Computed values

| Formula | Case | Theory | Remark | Result |
|---|---|---|---|---|
| InGaZnO4:Mn (R3m, 11.1% substitution on the In site, [Mn] = 1.4×10²¹ cm⁻³) | crystal with Ga and Zn in separate layers, periodic array of neutral dopants, at the undoped r2SCAN lattice, no spin-orbit coupling | LAK on r2SCAN geometries | not checked against measurements | calculated band gap of the undoped host 1.981 eV |
| InP:Y (F-43m, N_Y = 3.1×10²⁰ cm⁻³, 1.56% of In sites) | periodic array of neutral dopants, at the undoped r2SCAN+rVV10 lattice, no spin-orbit coupling | LAK on r2SCAN geometries | not checked against measurements | calculated band gap of the undoped host 1.599 eV; calculated gap between the doped cell's filled and empty bands (at the sampled k-points) 1.651 eV |
| GaAlAs2 (P-4m2) with a substitutional Si concentration of 3.4×10²⁰/cm³ (3.12% of Ga lattice sites) | ordered alloy, periodic array of neutral dopants, at the undoped r2SCAN lattice, no spin-orbit coupling | DFT-r2SCAN | not checked against measurements | calculated band gap of the undoped host 1.448 eV |
| BN in the cubic F-43m structure with 6.25% of the N atoms replaced by C (5.3×10²¹ cm⁻³) | periodic array of neutral dopants, at the undoped r2SCAN lattice, no spin-orbit coupling | DFT-r2SCAN | not checked against measurements | calculated band gap of the undoped host 4.990 eV |
| Ge (Fd-3m) with Be on 1.56% of the Ge sites (6.8×10²⁰ cm⁻³) | periodic array of neutral dopants, at the undoped r2SCAN lattice, no spin-orbit coupling, conduction band edge taken at L | HSE06 on r2SCAN geometries | not checked against measurements; the band edge that is followed isn't the host's outermost in this method | calculated band gap of the undoped host 0.734 eV |
| AlP:S (F-43m, N_S = 7.6×10²⁰ cm⁻³, 3.12% of P sites) | periodic array of neutral dopants, at the undoped r2SCAN lattice, no spin-orbit coupling | LAK on r2SCAN geometries | not checked against measurements | calculated band gap of the undoped host 2.399 eV |
| GaAlAs2 (P-4m2) with a substitutional Se concentration of 6.8×10²⁰/cm³ (3.12% of As lattice sites) | ordered alloy, periodic array of neutral dopants, at the undoped r2SCAN lattice, no spin-orbit coupling | DFT-r2SCAN | not checked against measurements | calculated band gap of the undoped host 1.448 eV |
| MgZnO2 (Pmc21) with 6.25% of the Mg sites occupied by W (1.3×10²¹ cm⁻³) | ordered alloy, periodic array of neutral dopants, at the undoped r2SCAN lattice, site symmetry m, no spin-orbit coupling | HSE06 on r2SCAN geometries | not checked against measurements | calculated band gap of the undoped host 3.844 eV |
| Ce_Zn-doped MgZnO2 (Pmc2_1, 3.12% of Zn sites, 6.6×10^20 cm^-3) | ordered alloy, periodic array of neutral dopants, at the undoped r2SCAN lattice, no spin-orbit coupling | TASK on r2SCAN geometries | not checked against measurements | calculated band gap of the undoped host 3.782 eV |